Simulation summary

formula & symmetry & case & theory & result \\
\hline
rubidium potassium technetium oxide Rb$_{3}$KTc$_{2}$O$_{8}$ & P$\bar{3}$m1 & - & r2SCAN & saturation magnetisation μ_0M_s 0.085 T \\
barium aluminum antimonide BaAl$_{2}$Sb$_{2}$ & R$\bar{3}$m & 121Sb Mössbauer spectrum & r²SCAN+rVV10 & Sb Mössbauer shift δ (w.r.t. InSb) 1.22 mm/s; Sb Mössbauer quadrupole coupling constant e²qQ 5.20 mm/s; zz component of the Sb electric-field-gradient tensor in its principal axis system -11.9 ×10²¹ V/m²; quadrupole asymmetry parameter for antimony 0.00 \\
silver vanadium selenide AgV$_{4}$Se$_{8}$ & F$\bar{4}$3m & - & r2SCAN & cell volume per atom 21.3 A^3/atom \\
Ti-V-Fe compound TiVFe$_{4}$ & F$\bar{4}$3m & - & r2SCAN & magnetic moment 0.93 μB per atom \\